Cs$_3$Na$_2$VF$_9$ (space group C2/m) was studied in r²SCAN+U, where its mean atomic volume equals 17.6 Å3/atom.
Within r²SCAN+rVV10, Zr$_2$GaTe (space group Cmcm) is found to have an ε″ (interband, 3 eV) of 12 and an ε″ (interband, 5 eV) of 9.1.
Within r²SCAN+rVV10, La4IrS3 (space group I4/mmm) is found to have an average QTAIM charge of La of 1.59 e, an average QTAIM charge of Ir of -1.96 e and an average QTAIM charge of S of -1.47 e.
ScFe$_3$Ge$_2$ (space group P6/mmm) was studied in r2SCAN, where its scandium 3d occupation number per atom equals 1.9, its DOS-weighted average of E − E$_F$ over occupied Sc 3d states equals -1.87 eV, its iron 3d occupation number per atom equals 6.8, its DOS-weighted average of E − E$_F$ over occupied Fe 3d states equals -2.64 eV, its germanium 4s occupation number per atom equals 1.4 and its DOS-weighted average of E − E$_F$ over occupied Ge 4s states equals -9.65 eV.
Within r2SCAN, VNi$_6$Pt$_2$ (space group C2/m) is found to have a first-neighbor distance r(Ni–Ni) of 2.43 angstrom and a d$_{NN}$(V–Pt) of 2.54 angstrom.
AgNiPdO$_4$ (space group Imma) was studied in r²SCAN+U, where its silver 4d occupation number per atom equals 9.6, its DOS-weighted average of E − E$_F$ over occupied Ag 4d states equals -2.48 eV, its nickel 3d occupation number per atom equals 8.1, its DOS-weighted average of E − E$_F$ over occupied Ni 3d states equals -3.52 eV, its palladium 4d occupation number per atom equals 7.9 and its DOS-weighted average of E − E$_F$ over occupied Pd 4d states equals -4.14 eV.
Within r2SCAN, Sc$_4$MgRh$_2$Ga (space group R$\bar{3}$m) is found to have a 450 nm reflectance of 41 %, a 550 nm reflectance of 34 %, a 633 nm reflectance of 37 % and a 650 nm reflectance of 39 %.
Fr5CuO2Se (space group P4/mmm) was studied in r²SCAN+rVV10, where its average QTAIM charge of Fr equals 0.76 e, its average QTAIM charge of Cu equals 0.34 e, its average QTAIM charge of O equals -1.34 e and its average QTAIM charge of Se equals -1.46 e.
Within r2SCAN, Y3Hf3Rh9Si2 (space group P-62m) is found to have a mean atoms-in-molecules (AIM) basin volume for Y of 14.1 Å3, a mean atoms-in-molecules (AIM) basin volume for Hf of 13.3 Å3, a mean atoms-in-molecules (AIM) basin volume for Rh of 20.7 Å3 and a mean atoms-in-molecules (AIM) basin volume for Si of 11.2 Å3.
LaRuRhGa$_2$ (space group I$\bar{4}$m2) was studied in r2SCAN, where its mean atoms-in-molecules (AIM) basin volume for La equals 21.2 Å3, its mean atoms-in-molecules (AIM) basin volume for Ru equals 20.6 Å3, its mean atoms-in-molecules (AIM) basin volume for Rh equals 20.3 Å3 and its mean atoms-in-molecules (AIM) basin volume for Ga equals 15.9 Å3.
Within r2SCAN, LuB12H12 (space group C2/c) is found to have a net magnetization of 0.00 μB/atom.
Within r2SCAN, U3PdNa4N8 (space group C2/m, No. 12) is found to have an electron effective mass m$_e$* at 2° from a of 3.1 m₀, an effective mass of electrons along the crystallographic b axis of 5.2 m₀ and an effective electron mass at 2° to the ab-plane normal of 27 m₀.
SrSc$_4$Al$_5$ (space group P4/mmm) was studied in r2SCAN, where its mean atomic volume equals 21.1 Å3/atom.
Cs$_2$Ni$_2$PdS$_4$ (space group Fmmm) was studied in r²SCAN+rVV10, where its valence-band separation E$_{v1}$ − E$_{v2}$ equals 0.02 eV.
Within r²SCAN shifted to the HSE06 gap + SOC, Bi$_2$SnF$_8$ (space group C2/m) is found to have a static refractive index n(0) of 1.89, a clamped-ion dielectric permittivity ε(∞) of 3.58, a n(589 nm) of 1.94, a long-wavelength refractive-index anisotropy of 0.033, a birefringence Δn at 589 nm of 0.034 and an Abbe value of 28.
Within r2SCAN, VNi$_4$Pt$_4$ (space group I4/mmm) is found to have a bulk elastic modulus of 242 GPa.